Calculated properties

Within r²SCAN on HSE06 geometries, the Mg(B)-Mg(B) complex in h-BN (space group P63/mmc) (at the measured lattice, charge -1, spin 1/2, about C1 symmetry, nucleus: N with 3 B at 1.42 to 1.47 Å, 2.45 Å from the atom with the most spin) (remark: this charge is never the stable one) is found to have a quadrupole coupling eQVzz/h of ¹⁴N of 0.41 MHz and a net spin on the atom (in its Voronoi cell) of 0.031 electrons.
Within HSE06 hybrid DFT, Re(Ga) in GaN (charge +1, spin 1/2, about Cs symmetry, nucleus: N with 1 Re at 1.93 Å and 3 Ga at 1.98 to 2.00 Å, 1.93 Å from the atom with the most spin, mean of 2 alike) (remark: the sign means little, as η is near 1) is found to have a quadrupole coupling eQVzz/h of ¹⁴N of 0.31 MHz and a field-gradient asymmetry η of 0.93.
Within r²SCAN on HSE06 geometries, S on N's site next to a vacancy of Al in wurtzite AlN (space group P63mc) (charge -1, spin 1/2, about C1 symmetry, nucleus: N with 3 Al at 1.87 to 1.89 Å, with the most spin) is found to have a quadrupole coupling eQVzz/h of ¹⁴N of 5.22 MHz and a net spin on the atom (in its Voronoi cell) of 0.795 electrons.